Compound	Case	Theory	Lowest Hirshfeld spin population on one ethylene ligand	Highest Hirshfeld spin population on one ethylene ligand
gaseous Ir(MeCp)(C2H4)2⁺	doublet, cation of: bis(ethylene)(methylcyclopentadienyl)iridium	ωB97X-D3(BJ)	0.12	0.13